Computed values

* fivefold site of GaF$_3$(01$\bar{1}$2), ligand transfer F* + AlCl(CH3)2 → CH3* + AlFCl(CH3), which hands CH3 to a top Ga atom (originally bonded to 5 F), in-plane supercell area: 2.01 nm2: transition-state theory on rev-vdW-DF2//r2SCAN+rVV10 (remark: r2SCAN+rVV10 missed its lab check on barriers; the products lie above the transition state) log10 of the rate constant of crossing the barrier in s⁻¹ (from the adsorbed state, 150 °C) 6.0, log10 of the rate constant of crossing the barrier in s⁻¹ (from the adsorbed state, 250 °C) 7.1, log10 of the rate constant of crossing the barrier in s⁻¹ (from the adsorbed state, 350 °C) 7.8
* otherwise H-covered Si(001)-2×1 with rebonded SB steps, reaction AsH2C(CH3)3(g) → AsHC(CH3)3* + H* (dissociative adsorption) at the two atoms of the upper terrace's last dimer (bare Si and bare Si), 4.73 nm² cell: transition-state theory on HSE06-D3(BJ)//r2SCAN+rVV10 (remark: r2SCAN+rVV10 missed its lab check on barriers) log10 of the rate constant of crossing the barrier in s⁻¹ (from the adsorbed state, 400 °C) 9.2, log10 of the rate constant of crossing the barrier in s⁻¹ (from the adsorbed state, 600 °C) 10.1, log10 of the rate constant of crossing the barrier in s⁻¹ (from the adsorbed state, 800 °C) 10.6, log10 of the rate constant of crossing the barrier in s⁻¹ (from the adsorbed state, 1000 °C) 11.0
* hydroxylated α-Al2O3(0001), with 15.3 bridging OH per nm², reaction O-AlMe2* + H2O2 → O-AlMe(OMe)* + H2O (oxidant's insertion; following O-H* + AlMe3 → O-AlMe2* + CH4; the grafted Al is bonded to one O and one OH of the surface), 1.37 nm² cell: transition-state theory on HSE06-D3(BJ)//r2SCAN+rVV10 (remark: not checked against measurements) log10 of the rate constant of crossing the barrier in s⁻¹ (from the adsorbed state, 300 °C) 7.9, log10 of the rate constant of crossing the barrier in s⁻¹ (from the adsorbed state, 400 °C) 8.8
* OH-terminated α-cristobalite SiO$_2$(101) with 4.9 OH nm⁻² as single silanols, reaction O-SiH3* + NH2 → O-SiH2* + NH3 (hydrogen abstraction by a radical; following O-H* + SiH3(NiPr2) → O-SiH3* + HNiPr2; the grafted Si is bonded to one O of the surface), computational cell spanning 1.63 nm^2: transition-state theory on HSE06-D3(BJ)//r2SCAN+rVV10 with a CCSD(T) cluster correction (remark: not checked against measurements; depends by tenths of an eV on whether the radical is hydrogen-bonded; depends on whether the radical takes a hydrogen bond) log10 of the rate constant of crossing the barrier in s⁻¹ (from the adsorbed state, 300 °C) 7.6, log10 of the rate constant of crossing the barrier in s⁻¹ (from the adsorbed state, 400 °C) 8.1
* strained Si(001)-2x1:Cl (−1.5% in-plane, negative for compression), reaction C (second layer) + Si (top layer) → C (top layer) + Si (second layer) (direct exchange between the top two layers; the two bonded atoms swap places directly, with no adatom or vacancy to help), 2.29 nm² simulation cell: transition-state theory on HSE06-D3(BJ)//r2SCAN+rVV10 (remark: not checked against measurements) log10 of the rate constant of crossing the barrier in s⁻¹ (400 °C) -12.9, log10 of the rate constant of crossing the barrier in s⁻¹ (600 °C) -6.9, log10 of the rate constant of crossing the barrier in s⁻¹ (800 °C) -3.0, log10 of the rate constant of crossing the barrier in s⁻¹ (1000 °C) -0.4
* Si0.5Ge0.5(100)-(2×1), with one H on each dimer atom, reaction Si-H* + GaMe3 → Si-GaMe2* + CH4 (ligand exchange on a hydrogen-ended surface), 1.22 nm² cell: transition-state theory on rev-vdW-DF2//r2SCAN+rVV10 (remark: not checked against measurements; one random arrangement of the alloy) log10 of the rate constant of crossing the barrier in s⁻¹ (from the adsorbed state, 300 °C) 3.4, log10 of the rate constant of crossing the barrier in s⁻¹ (from the adsorbed state, 400 °C) 4.8
* Mo(110) with 5.4×10¹⁴ Cl/cm² on its terrace, etch step *MoO2 + *Cl → MoO2Cl(g) (the Mo is an adatom, and takes Cl from the terrace), in-plane supercell area: 1.12 nm2: transition-state theory on r2SCAN+rVV10 (remark: not checked against measurements; a lower path may exist; the products lie above the transition state) log10 of the rate constant of crossing the barrier in s⁻¹ (from the start of the path, 25 °C) 9.8, log10 of the rate constant of crossing the barrier in s⁻¹ (from the start of the path, 250 °C) 11.0, log10 of the rate constant of crossing the barrier in s⁻¹ (from the start of the path, 600 °C) 11.7
* otherwise bare Ge(001)-(2×1) strained −3.0% in plane, reaction BH2* → BH* + H* (decomposition of an adsorbed fragment; the group's H moves to a surface Ge atom that is two bonds from its site, and its B atom bonds to a surface Ge atom that is bonded to its site) at the two atoms of one dimer (Ge-BH2 and Ge-H), 2.41 nm² simulation cell: transition-state theory on HSE06-D3(BJ)//r2SCAN+rVV10 (remark: r2SCAN+rVV10 missed its lab check on barriers; the surface rearranged as it relaxed) log10 of the rate constant of crossing the barrier in s⁻¹ (300 °C) -1.7, log10 of the rate constant of crossing the barrier in s⁻¹ (400 °C) 0.5, log10 of the rate constant of crossing the barrier in s⁻¹ (500 °C) 2.2
* otherwise bare Si$_{0.25}$Ge$_{0.75}$(001)-2×1 surface, biaxially strained by −3.0% to match the in-plane lattice of Si, reaction Cl* + H* → HCl(g) (recombinative desorption) at the two atoms of one dimer (Si-Cl and Si-H), 2.36 nm² simulation cell: transition-state theory on rev-vdW-DF2//r2SCAN+rVV10 (remark: r2SCAN+rVV10 missed its lab check on barriers; one random arrangement of the alloy; the products lie above the transition state; the saddle may be that of another motion) log10 of the rate constant of crossing the barrier in s⁻¹ (300 °C) -5.2, log10 of the rate constant of crossing the barrier in s⁻¹ (400 °C) -2.2, log10 of the rate constant of crossing the barrier in s⁻¹ (500 °C) 0.0
* bare Ru(0001) surface, reaction Ru(dmbd)(CO)3 → C9H9O3Ru* + H* (dissociative adsorption; dmbd = 2,3-dimethylbutadiene), 1.01 nm² simulation cell: transition-state theory on RPBE//r2SCAN+rVV10 (remark: r2SCAN+rVV10 missed its lab check on barriers; a lower path may exist) log10 of the rate constant of crossing the barrier in s⁻¹ (from the adsorbed state, 100 °C) -5.2, log10 of the rate constant of crossing the barrier in s⁻¹ (from the adsorbed state, 200 °C) -1.4, log10 of the rate constant of crossing the barrier in s⁻¹ (from the adsorbed state, 300 °C) 1.1, log10 of the rate constant of crossing the barrier in s⁻¹ (from the adsorbed state, 400 °C) 2.9
* H-covered Si(001)-(2×1) with one As atom as the other half of the first atom's dimer, reaction H* + H* → H2(g) (recombinative desorption) at neighbouring atoms of two dimers in one row (Si-H and Si-H), no H bonded to As, surface unit cell of 2.36 nm²: transition-state theory on rev-vdW-DF2//r2SCAN+rVV10 (remark: r2SCAN+rVV10 missed its lab check on barriers) log10 of the rate constant of crossing the barrier in s⁻¹ (400 °C) -1.2, log10 of the rate constant of crossing the barrier in s⁻¹ (600 °C) 2.3, log10 of the rate constant of crossing the barrier in s⁻¹ (800 °C) 4.6, log10 of the rate constant of crossing the barrier in s⁻¹ (1000 °C) 6.1
* NiAl(110) with 4.3 Cl per nm² on its terrace, etch step *NiCl + *Cl → NiCl2(g) (the Ni is an adatom, and takes Cl from the terrace), in-plane supercell area: 0.92 nm2: transition-state theory on RPBE//r2SCAN+rVV10 (remark: not checked against measurements; its electronic state is in doubt; the products lie above the transition state) log10 of the rate constant of crossing the barrier in s⁻¹ (from the start of the path, 25 °C) 7.5, log10 of the rate constant of crossing the barrier in s⁻¹ (from the start of the path, 250 °C) 9.5, log10 of the rate constant of crossing the barrier in s⁻¹ (from the start of the path, 600 °C) 10.5
* clean (11$\bar{2}$0) surface of GaN, reaction AlCl3(g) → AlCl2* + Cl* (dissociative adsorption; AlCl2 goes to the N atom and Cl to the Ga atom) at two bonded surface atoms (bare Ga and bare N), computational cell spanning 1.14 nm^2: transition-state theory on r2SCAN+rVV10 (remark: this method missed its lab check on barriers) log10 of the rate constant of crossing the barrier in s⁻¹ (from the adsorbed state, 700 °C) 4.6, log10 of the rate constant of crossing the barrier in s⁻¹ (from the adsorbed state, 900 °C) 6.0, log10 of the rate constant of crossing the barrier in s⁻¹ (from the adsorbed state, 1100 °C) 7.1
* H-covered GaN(0001), with one In atom in the nearest like top site that isn't bonded to the site, reaction H* + H* → H2(g) (recombinative desorption) at two neighbouring top atoms (Ga-H and Ga-H), three-quarters of the surface atoms H-terminated, A = 1.05 nm² per cell: transition-state theory on RPBE//r2SCAN+rVV10 (remark: r2SCAN+rVV10 missed its lab check on barriers) log10 of the rate constant of crossing the barrier in s⁻¹ (700 °C) 2.5, log10 of the rate constant of crossing the barrier in s⁻¹ (900 °C) 4.6, log10 of the rate constant of crossing the barrier in s⁻¹ (1100 °C) 6.1
* bare W(110) surface, reaction BCl3 → BCl2* + Cl* (dissociative adsorption), 1.13 nm² simulation cell: transition-state theory on r2SCAN+rVV10 (remark: this method missed its lab check on barriers) log10 of the rate constant of crossing the barrier in s⁻¹ (from the adsorbed state, 100 °C) 11.7, log10 of the rate constant of crossing the barrier in s⁻¹ (from the adsorbed state, 200 °C) 12.1
* bare Cu(111) surface, reaction BCl3 → BCl2* + Cl* (dissociative adsorption), 0.88 nm² simulation cell: transition-state theory on rev-vdW-DF2//r2SCAN+rVV10 (remark: r2SCAN+rVV10 missed its lab check on barriers) log10 of the rate constant of crossing the barrier in s⁻¹ (from the adsorbed state, 300 °C) 11.5, log10 of the rate constant of crossing the barrier in s⁻¹ (from the adsorbed state, 400 °C) 11.7